First-principles data

Formula & Space group & System & Functional & Remark & Result \\
\hline
IrNaF$_{6}$ & R$\bar{3}$ & -1.5% uniaxial strain along [1-100] & DFT (r2SCAN) & doubtful: the cells may be in different spin or electronic states, so their differences needn't come from the stated change & maximum spin magnetic moment on a single atom 1.066 Bohr magnetons; ΔE vs. the undeformed cell -10.73 meV atom⁻¹ \\
SnPbS2 & R-3m & - & N12 & - & enthalpy of formation -0.39 eV atom⁻¹ \\
Al$_{5}$InN$_{4}$As$_{2}$ & R3 & +0.8% biaxial strain in the (0001) plane & evGW@r2SCAN & - & calculated bandgap energy 2.20 eV \\
SiN$_{2}$ & Pa$\bar{3}$ & +1% uniaxial strain along [110] & MACE-MPA-0+D3(BJ) (machine-learned potential) & - & volume per atom 7.3 Å3/atom \\
SbSO & I4/mmm & -2% uniaxial strain along [110] & r2SCAN-L & - & electronic density of states near the Fermi level (within about 0.2 eV) 0.063 states/eV per atom \\
beryllium telluride & F$\bar{4}$3m & -2.25% uniaxial strain along [110], other dimensions held & GFN1-xTB (tight binding) & - & lowest zone-center optical phonon frequency (negative if imaginary) 643.9 1/cm \\
SrSeS & Cmcm & - & vdW-DF3-opt1 & - & enthalpy of formation -1.43 eV atom⁻¹ \\
NiFe$_{2}$Mn$_{2}$ & I4mm & +0.5% uniaxial strain along [001] & DFT (r2SCAN) & - & volume per atom 13.0 Å3/atom \\
Zn$_{3}$SSe$_{2}$ & Cc & - & DFT (r2SCAN) & - & volume per atom 21.6 Å3/atom \\
Nb3MoRu2 & P4/mmm & - & DFT (r2SCAN) & without LO-TO splitting & highest phonon wavenumber at q = 0 (without LO–TO splitting) 251 1/cm \\
ordered WS$_{0.25}$Te$_{1.75}$ & P3m1 & - & rVV10 & - & second-order elastic constant C$_{44}$ 16.33 GPa; Poisson's ratio from the Hill-averaged bulk and shear moduli 0.217 \\
Cs2RbInI4 & P2/m & - & mBEEF & doubtful & electron effective mass m* 0.69 mₑ \\
Ca2SnTe3 & Immm & - & PET-OMAD-S (machine-learned potential) & - & volume per atom 31.4 Å3/atom \\
Al$_{2}$S$_{2}$BrI & Pmm2 & - & SG4 & doubtful: it includes the strain energy of another functional's geometry & enthalpy of formation -1.00 eV atom⁻¹ \\
CdCa$_{3}$O$_{4}$ & Pmmm & - & r2SCAN+D3(BJ)-ATM & without LO-TO splitting & highest phonon wavenumber at q = 0 (without LO–TO splitting) 471 1/cm \\
NiCeAs & P6$_{3}$/mmc & - & DFT (PBEsol) & - & lowest zone-center optical phonon frequency (negative if imaginary) 33.86 1/cm \\